Computed values

| Compound | Symmetry | Method | Result |
|---|---|---|---|
| Nd3CuSiS7 | P63 | r2SCAN meta-GGA | mean onsite force constant of the neodymium atoms 121 N/m; mean onsite force constant of the copper atoms 101 N/m; mean onsite force constant of the silicon atoms 308 N/m; mean onsite force constant of the sulfur atoms 136 N/m |
| ClO3Re | P21/c | r2SCAN+rVV10 | mean onsite force constant of the rhenium atoms 1154 N/m; mean onsite force constant of the oxygen atoms 337 N/m; mean onsite force constant of the chlorine atoms 131 N/m |
| CuK2NbS4 | Fddd | r2SCAN+rVV10 | mean onsite force constant of the potassium atoms 22 N/m; mean onsite force constant of the copper atoms 88 N/m; mean onsite force constant of the niobium atoms 432 N/m; mean onsite force constant of the sulfur atoms 136 N/m |
| MgV4O10 | Amm2 | r2SCAN+U | mean onsite force constant of the magnesium atoms 154 N/m; mean onsite force constant of the vanadium atoms 613 N/m; mean onsite force constant of the oxygen atoms 261 N/m |
| As2CaFe2 | I4/mmm | r2SCAN meta-GGA | mean onsite force constant of the calcium atoms 40 N/m; mean onsite force constant of the iron atoms 140 N/m; mean onsite force constant of the arsenic atoms 136 N/m |
| Ho6MnTe2 | P-62m | r2SCAN+rVV10 | mean onsite force constant of the holmium atoms 88 N/m; mean onsite force constant of the manganese atoms 87 N/m; mean onsite force constant of the tellurium atoms 86 N/m |
| V3N2 | R-3c | r2SCAN meta-GGA | mean onsite force constant of the vanadium atoms 256 N/m; mean onsite force constant of the nitrogen atoms 280 N/m |
| MnSeO3 | P21/c | r2SCAN+U | mean onsite force constant of the manganese atoms 132 N/m; mean onsite force constant of the selenium atoms 554 N/m; mean onsite force constant of the oxygen atoms 223 N/m |